First-principles data

Q: What does r2SCAN on r2SCAN+rVV10 geometries give for a surface Ru atom (bonded to H and 9 Ru, and to P of the adsorbate; 1.1 Å below the adsorbate-free surface's top heavy atom) beside reacted PH3 (split into PH2 (on Ru) and H (on Ru)) on (2×2)-O/Ru(0001) (0.25 ML, hcp hollow) (adsorbate coverage of 0.99 per nm²) (remark: other products may be lower)?
A: The Q_Bader of Ru (ground state) is 0.02 e and the final-state Bader charge of Ru, including the core-hole charge is -0.30 e.

Task: estimate the LAK on r2SCAN geometries result for a Ga atom (bonded to 4 O; 3.95 Å from the defect) at an O vacancy holding two H (charge 0; as two H on metals; the missing O was bonded to 3 In; nearest metals In at 2.0 Å, In at 2.2 Å, In at 2.3 Å, Ga at 3.0 Å and Zn at 3.1 Å) in amorphous In-Ga-Zn oxide (In:Ga:Zn = 4:2:3) (remark: such values missed their lab check; a learned potential made the glass).
Answer: ⁷¹Ga NMR quadrupolar coupling parameter C_Q 21.7 MHz

Task: estimate the r2SCAN+rVV10 result for the reaction Mo(NtBu)2(NMe2)2 → Mo(NtBu)2(NMe2)* + NMe2* (Mo(NtBu)2(NMe2)2 = bis(tert-butylimido)bis(dimethylamido)molybdenum) at a full inhibitor layer of aniline (bound by aniline → C6H6N* + ½ H2; 2.0 per nm²), less one molecule per cell, on clean (110) facet of W (1.48 nm² periodic slab model).
Answer: Bader charge of the reacting Mo atom at the transition state 1.90 e and Bader charge of the reacting N atom at the transition state -1.17 e

Task: estimate the ωB97X-D3(BJ) result for the gas-phase reaction Al(CH3CH(CH3)O)(CH3)2 + Si(OH)(CH3)(OSiH3)2 → Al(OSi(CH3)(OSiH3)2)(CH3)2 + CH3CH(CH3)OH (second reactant: a molecular model of a silanol beside a methyl; surface modeled: a low-k organosilicate) (remark: the new group bends back onto the metal, which a surface may not allow).
Answer: new Al–O bond length in the first product 1.73 Å, Mayer bond order (MBO) of the newly formed Al–O bond in the first product 1.01 and Hirshfeld charge q(Al) in the first product 0.55 e

Task: estimate the PBE0-D3(BJ)//ωB97X-D3(BJ) result for the gas-phase dissociative electron attachment e⁻ + ZrCpF → ZrF + Cp⁻ (remark: not checked against measurements; a ground state's spin is unsure).
Answer: 0 K thermochemical limit for the reaction 3.14 eV

Task: estimate the PBEsol result for ZrO2:Ga (6.25 cat%) in the monoclinic P21/c phase with compensating V_O on 1.56% of sites (polar-phase (001) in-plane lattice, ε_∥ = 0%, this phase in its lowest-energy epitaxial orientation, single quasirandom Zr30Ga2O63 supercell) (remark: not checked against measurements).
Answer: pseudocubic lattice parameter, shortest axis 5.041 Å, second-longest pseudocubic lattice parameter 5.247 Å and largest pseudocubic lattice parameter 5.291 Å

Task: estimate the rev-vdW-DF2 result for chd adsorbed on Al-terminated γ-TiAl(110) (chd: 1,3-cyclohexadiene) (remark: this method missed its lab check on binding energies).
Answer: ΔG_ads (harmonic approximation, 200 °C, 10 Pa) 0.54 eV, ΔG_ads (harmonic approximation, 300 °C, 10 Pa) 0.77 eV and ΔG_ads (harmonic approximation, 400 °C, 10 Pa) 1.00 eV

Task: estimate the r2SCAN+rVV10 result for a shorted parallel-plate capacitor made of (0001)-oriented WZ AlN and (111)-oriented, titanium-terminated TiC electrodes (film: 8 cation layers, single domain, electrodes: cubic (B1) TiC strained to film, interfaces: abrupt) (remark: the same calculation in HSE06 missed its lab check).
Answer: electron injection barrier at the electrode from which the polarization points away 2.05 eV, φ_Bn at the interface where P points from the film into the electrode 2.87 eV, hole barrier Φ_h at the interface with negative bound polarization charge 2.90 eV and p-type SBH (polarization into the interface) 2.08 eV

Q: What does r2SCAN+rVV10 give for an inhibitor layer of aniline (bound by aniline + OH* → C6H6N* + H2O) on OH-terminated hexagonal La2O3(0001) at a coverage of 10.0 OH nm⁻² (1.20 nm² periodic slab model) (remark: this method missed its lab check on layers' densities and losses; sensitive to the site; the full layer is unfavourable at 200 °C and 100 Pa; the slab has a lower form)?
A: The reaction energy per molecule for raising the grafting density from 2.5 to 3.3 nm⁻² is 0.69 eV and the reaction energy per molecule for raising the grafting density from 3.3 to 4.2 nm⁻² is 1.17 eV.

Q: What does r2SCAN give for an O atom (bonded to 1 In, 1 Ga and 2 Zn; 3.71 Å from the defect) at interstitial H (charge -1; as H on metal; nearest metals Zn at 1.7 Å, Zn at 1.7 Å, Zn at 2.7 Å, In at 2.9 Å and Zn at 3.0 Å) in amorphous In-Ga-Zn-O (In:Ga:Zn = 1:1:2) (remark: not checked against measurements; a learned potential made the glass; usually not the lowest form at this charge; without the cell's charged background, about 0.2 eV higher per unit of positive charge; with the core hole its sign may differ)?
A: The initial-state O 1s core-level binding energy shift relative to the O average in the defect-free film is 0.09 eV and the initial-state oxygen 1s core-electron binding energy minus that of the same atom without the defect is 0.07 eV.

Q: What does r2SCAN give for an O atom (bonded to 1 In and 2 Ga; 3.13 Å from the defect) at an O vacancy (charge 0; the missing O was bonded to 1 In and 2 Ga; nearest metals Ga at 1.6 Å, Ga at 1.7 Å, In at 2.2 Å, In at 3.3 Å and Ga at 3.5 Å) in a-InGaO (In:Ga = 1:2) (remark: not checked against measurements; a learned potential made the glass; with the core hole its sign may differ)?
A: The initial-state O 1s core-level binding energy shift relative to the O average in the defect-free film is -0.21 eV and the initial-state oxygen 1s core-electron binding energy minus that of the same atom without the defect is -0.02 eV.

Q: What does r2SCAN+rVV10 give for the reaction Cl* + H* → HCl(g) (recombinative desorption) at the two atoms of one dimer (Si-Cl and Si-H) on Si(001)-(2×1) with H on the surrounding sites and one subsurface C atom right under the reaction site (2.36 nm² simulation cell) (remark: this method missed its lab check on barriers; no saddle was found)?
A: The activation barrier is 3.16 eV.

Task: estimate the r2SCAN+rVV10 result for one Ar atom in amorphous GeS2 (at one cell's lowest site, centred 3.58 Å from the nearest atom of the undisturbed glass, closest contact Ar to S 3.61 Å, at rest) (remark: a learned potential made the glass).
Answer: Bader charge on Ar -0.01 e, maximum displacement d_max of any glass atom 0.06 Å and E_strain (glass) 0.00 eV

Task: estimate the r2SCAN+rVV10 result for a free-standing (001) film of 6 cation layers cut from polar orthorhombic (Pca21) ZrO2 (polar axis c, with 1 × (NH2⁻ added on the positive face and H⁺ added on the negative face) per 27 Å² cell) (remark: not checked against measurements).
Answer: layer-averaged cation Bader charge (cation layer 1, numbered from the positive face of the polarisation) 2.62 e, layer-averaged cation Bader charge (cation layer 2, numbered from the positive face of the polarisation) 2.68 e, layer-averaged cation Bader charge (cation layer 3, numbered from the positive face of the polarisation) 2.68 e, layer-averaged cation Bader charge (cation layer 4, numbered from the positive face of the polarisation) 2.68 e, layer-averaged cation Bader charge (cation layer 5, numbered from the positive face of the polarisation) 2.68 e and layer-averaged cation Bader charge (cation layer 6, numbered from the positive face of the polarisation) 2.63 e

Q: What does rev-vdW-DF2 give for the reaction SiH3OC(CH3)(CHC(CH3)(O))* → acac* + SiH3* on Si-terminated MnP-type RhSi(011) (axes b < a < c) (acac: acetylacetonate) (remark: this method missed its lab check; DFT didn't follow the whole path)?
A: The saddle-point energy with respect to the gaseous reactant is -1.11 eV.

Q: What does HSE06 give for wurtzite ZnO with Cd on 41.7% of the cation sites (stress-free, one quasi-random Zn28Cd20O48 cell) (remark: this method missed its lab check)?
A: The calculated E_gap (counting any defect levels) is 1.7 eV.

Q: What does PBE0-D3(BJ) give for the gas-phase reaction Si(NMe2)3(SH) → Si(NMe2)3 + SH?
A: The d_reactant(Si-S), leaving ligand is 2.162 Å, the total Wiberg-Mayer bond order to the leaving ligand is 0.86, the compliance-based force constant of the bond that breaks is 206 N/m, the Bader charge of the leaving ligand in the reactant is -0.73 e and the ΔE_elec for dissociation into unrelaxed fragments is 405 kJ/mol.

Q: What does r2SCAN give for polar orthorhombic (Pca21) ZrO2 with Ce on 25% of the cation sites (stress-free, one Zr24Ce8O64 SQS, monodomain, 1 = long axis, 3 = polarization direction with fluorite as the nonpolar reference) (remark: not checked against measurements; the polar phase is strongly distorted)?
A: The elastic stiffness constant C11 is 296 GPa, the elastic stiffness constant C22 is 380 GPa, the elastic stiffness constant C33 is 382 GPa, the elastic stiffness constant C23 is 143 GPa, the elastic stiffness constant C13 is 111 GPa and the elastic stiffness constant C12 is 126 GPa.

Q: What does LDA on PBEsol geometries give for hafnium atoms randomly occupying silicon lattice sites in HfSi2 (Cmcm) (c = 5.9/100 per lattice site, or 9% relative to Si sites only) (remark: many defects may have changed form on relaxing; a cell changed shape, which a film might not allow)?
A: The g(E_F), electronic density of states per atom at the Fermi level is 0.32 states/(eV atom).

Task: estimate the LAK on r2SCAN geometries result for an O atom (bonded to 1 In, 2 Ga and 1 Zn; 3.74 Å from the defect) at an O vacancy (charge +2; the missing O was bonded to 2 In, 1 Ga and 1 Zn; nearest metals Ga at 2.1 Å, Zn at 2.4 Å, In at 2.4 Å, In at 2.6 Å and Ga at 3.2 Å) in amorphous In-Ga-Zn-O (In:Ga:Zn = 2:1:2) (remark: such values missed their lab check; a learned potential made the glass).
Answer: NQCC C_Q for ¹⁷O -2.37 MHz

Task: estimate the r2SCAN+rVV10 result for a free-standing (100) film of 6 cation layers cut from rutile (P42/mnm) TiO2 (2×2 cell, with 1 H2O taken up on each face per 54 Å² cell) (remark: not checked against measurements).
Answer: mean d(M–O_2c) at the surface 1.85 Å, average Bader charge of surface O_2c -1.09 e, mean d(M–O_3c) at the surface 1.98 Å, average Bader charge of surface O_3c -1.20 e, average metal–H2O bond length of surface μ_1-H2O 2.14 Å and mean Bader charge of surface μ_1-H2O 0.04 e

Q: What does r2SCAN give for an H atom (neighbours Zn at 1.64 Å (which has 3 O), Zn at 1.69 Å (3 O); nearest O at 2.67 and 2.79 Å) at an O vacancy holding one H (charge 0; as H on metal; the missing O was bonded to 4 Zn; nearest metals Zn at 1.7 Å, Zn at 1.8 Å, Zn at 2.3 Å, Zn at 3.2 Å and Zn at 3.4 Å) in amorphous In-Zn oxide (In:Zn = 1:2) (remark: not checked against measurements; a learned potential made the glass; this form is never the stable one in HSE06)?
A: The isotropic hyperfine constant A_iso of ¹H is 10.6 MHz, the A_min(¹H) (hyperfine principal value of smallest magnitude) is 9.3 MHz, the second-strongest principal hyperfine coupling to the hydrogen-1 nucleus is 9.9 MHz and the ¹H HFCC (largest-magnitude principal component) is 12.6 MHz.

Q: What does a mean-field microkinetic model on optB88-vdW//rev-vdW-DF2 (worse than guessing on published processes) give for thermal atomic layer deposition of WSi2 on Si-terminated tetragonal WSi2(112) using W((CH3)3CN)2(N(CH3)2)2 followed by SiH2Cl2 (doses: 10 Pa for 2 s then 100 Pa for 10 s, with 5 s purges) (remark: this model missed its lab check; growth from the precursor alone may be false; the model has no sink for the precursor's carbon, so any that stays limits growth; saturation is unsure, as dense layers rebuild the surface; no growth of WSi2, with solid Si3N4 favoured; that may be false, as this functional puts deposition too far uphill)?
A: The net number of Si atoms deposited per unit area per cycle at 100 °C is 0.00 atoms/nm², the net number of W atoms deposited per unit area per cycle at 100 °C is 0.00 atoms/nm², the net number of Si atoms deposited per unit area per cycle at 200 °C is 0.00 atoms/nm² and the net number of W atoms deposited per unit area per cycle at 200 °C is 0.00 atoms/nm².

Task: estimate the r2SCAN+rVV10 result for Ni_2 adsorbed on F-covered α-cristobalite SiO2(101) (4.9 F/nm²) (lowest total energy among the structures sampled, no cluster-surface reaction) (remark: this method missed its lab check; an atom lies within the surface; includes the cost of raising sunken adatoms to the surface; rests on an intact structure that is metastable against reacting with the surface; the flat form isn't level).
Answer: −E_form per atom of the adsorbed cluster, relative to isolated adatoms (positive = stable) 0.73 eV and energy cost of splitting off one atom as an isolated adatom 1.46 eV

Task: estimate the r2SCAN+rVV10 result for an antipolar Pbca HfO2 (011) slab in vacuum (12 cation layers) (10.0 x 5.2 x 5.0 Å reference cell for hkl, uncovered surfaces) (remark: not checked against measurements).
Answer: average bond length in cation layer 1 from the surface (averaged over both surfaces) 2.036 Å, average bond length in cation layer 2 from the surface (averaged over both surfaces) 2.127 Å, average bond length in cation layer 3 from the surface (averaged over both surfaces) 2.137 Å, average bond length in cation layer 4 from the surface (averaged over both surfaces) 2.134 Å, average bond length in cation layer 5 from the surface (averaged over both surfaces) 2.133 Å and average bond length in cation layer 6 from the surface (averaged over both surfaces) 2.133 Å

Q: What does r2SCAN give for the Si_C–N_C complex in diamond (C) (lowest-energy configuration for each charge state)?
A: The transition level ε(0/+) measured from the VBM is 2.75 eV, the pressure coefficient of the (+1/0) transition level relative to the valence band maximum is 11 meV/GPa and the pressure derivative of the (+1/0) level depth below the conduction-band minimum is -6 meV/GPa.

Task: estimate the HSE06 ΔSCF on r2SCAN+rVV10 geometries result for a surface Ga atom (bonded to 4 O, and to I of the adsorbate; 1.8 Å below the adsorbate-free surface's top heavy atom) beside intact adsorbed SiH2I2 on clean surface of InGaZnO4 in the amorphous phase (adsorbate coverage of 0.86 per nm²) (remark: its lab check passed, but had no case like this; one small patch, and a learned potential made the glass; at best metastable, as a reacted form is lower).
Answer: binding energy offset of the gallium 2p3/2 photoemission peak from the substrate's own peak -0.16 eV

Q: What does RPBE + harmonic transition-state theory on rescaled r2SCAN geometries and vibrations give for hydrogen diffusing interstitially in Ta2C (P-3m1) (over-barrier hopping only, along the fastest axis, (001) in-plane) (remark: not checked against measurements)?
A: The log10 of the diffusion coefficient in m²/s at 100 °C is -11.8, the log10 of the diffusion coefficient in m²/s at 400 °C is -9.4, the log10 of the diffusion coefficient in m²/s at 800 °C is -8.2, the effective activation energy of diffusivity, −k_B d(ln D)/d(1/T), at 400 °C is 0.41 eV and the log10 of the diffusion pre-exponential factor D_0 (m²/s) at 400 °C is -6.3.

Task: estimate the rev-vdW-DF2 result for SiH3Cl* → SiH2Cl* + H* on Mo(111) (remark: not checked against measurements).
Answer: ΔE_rxn (species adsorbed separately) -1.52 eV

Task: estimate the r2SCAN+rVV10 result for the reaction Cu* + Cl* + HI(g) → CuI* + HCl(g) at a top Cu atom (originally bonded to 4 Cl) on CuCl2 (001) surface (in-plane supercell area: 1.67 nm2) (remark: not checked against measurements; a lower magnetic state may exist).
Answer: ΔE_uptake of the ligand -0.19 eV

Task: estimate the B3LYP-D4/C-PCM with no outer waters result for the [Ru(NH2OH)3(H2O)3]³⁺ complex in water (octahedral, doublet, ligand bound by 2 O on N and 1 amine N, protonated at O on N and amine N ×2; ligand, in any protonation state: hydroxylamine).
Answer: highest vibrational wavenumber in the harmonic approximation 3800 1/cm

Q: What does ωB97X-D3(BJ) give for gaseous WH3Cp (remark: a ground state's spin is unsure)?
A: The electric dipole magnitude is 4.06 D.